DFT results

Formula  Space group  System  Functional  Remark  Result
Sn5MnV2Si  C2, monoclinic  (001) biaxial strain, ε∥ = +3.6%, ε⊥ = 0  DFT-r2SCAN  -  average DOS within approximately ±0.2 eV of the Fermi level 0.662 states/eV per atom; spin polarization near EF 2.91 %; largest local spin magnetic moment μ_spin 3.748 μB; strain-induced change in total energy 10.40 meV per atom; average of the two in-plane principal stresses (tension taken as positive) 2.257 GPa
CuNa5N2  I4/mmm, tetragonal  -  WC  -  average DOS within approximately ±0.2 eV of the Fermi level 0.426 states/eV per atom
Rh2AgGe  Fm-3m  -  DFT-r2SCAN  -  average DOS within approximately ±0.2 eV of the Fermi level 0.390 states/eV per atom; ⟨vF⟩ 5.228 10⁵ m/s; modulus of rigidity (Hill average) 25.09 GPa; Young's modulus E in the Hill approximation 72.24 GPa; C11 255.3 GPa; C12 170.5 GPa
InCd6Sb  I4/mmm, tetragonal  -  DFT-r2SCAN  doubtful  average DOS within approximately ±0.2 eV of the Fermi level 0.419 states/eV per atom
Sn3S4Te2  P3m1, trigonal  under biaxial strain of +1% in the (0001) plane  DFT (LDA)  -  average DOS within approximately ±0.2 eV of the Fermi level 0.252 states/eV per atom
VMgF6  R-3, rhombohedral  -  DFT-PBEsol  -  average DOS within approximately ±0.2 eV of the Fermi level 0.923 states/eV per atom; spin polarization near EF 100 %; largest local spin magnetic moment μ_spin 0.964 μB
AsTe2  R-3m, rhombohedral  -  rVV10  -  average DOS within approximately ±0.2 eV of the Fermi level 0.880 states/eV per atom
NbTa2ZrHfC5  Imm2, orthorhombic  under biaxial strain of +3% in the (001) plane  DFT-r2SCAN  -  average DOS within approximately ±0.2 eV of the Fermi level 0.300 states/eV per atom; strain-induced change in total energy 39.26 meV per atom; average of the two in-plane principal stresses (tension taken as positive) 16.98 GPa
Sn4GeSi3  P3m1  -  DFT-PBEsol  -  average DOS within approximately ±0.2 eV of the Fermi level 0.284 states/eV per atom
WScB2  Amm2, orthorhombic  same cell size and shape as TiWB2  DFT (LDA)  -  average DOS within approximately ±0.2 eV of the Fermi level 0.314 states/eV per atom
Ni3Pd2Fe2  C2/m, monoclinic  (001) biaxial strain, ε∥ = +1.6%, ε⊥ = 0  DFT-PBEsol  -  average DOS within approximately ±0.2 eV of the Fermi level 1.001 states/eV per atom; spin polarization near EF -71.83 %; largest local spin magnetic moment μ_spin 2.871 μB; strain-induced change in total energy 7.906 meV per atom; average of the two in-plane principal stresses (tension taken as positive) 6.531 GPa
CdZn2CuMg3Si2  Amm2, orthorhombic  -  DFT-PBEsol  -  average DOS within approximately ±0.2 eV of the Fermi level 0.317 states/eV per atom
TaCu2Al5  I4/mmm  -  HISS  -  average DOS within approximately ±0.2 eV of the Fermi level 0.286 states/eV per atom
SnHfS2Te2  P-3m1, trigonal  under biaxial strain of +2% in the (0001) plane  LDA (VWN)  -  average DOS within approximately ±0.2 eV of the Fermi level 0.193 states/eV per atom
Rh2Pt2Cu3  C2/m  on the lattice of Co2Pt2Cu3  DFT-PBEsol  -  average DOS within approximately ±0.2 eV of the Fermi level 0.982 states/eV per atom
AlAuTi  P6_3/mmc, hexagonal  under biaxial strain of -0.75% in the (10-10) plane  LDA+SOC  -  average DOS within approximately ±0.2 eV of the Fermi level 0.921 states/eV per atom